Calculated properties

Ni₂Ru₃Mo (Amm2, No. 38), +2% uniaxial strain along [100] by r2SCAN+rVV10 -> mean atomic volume 13 Å^3/atom
HgSn₂PbTe₄ (Cmmm, No. 65) by PBEsol -> mean atomic volume 31 Å^3/atom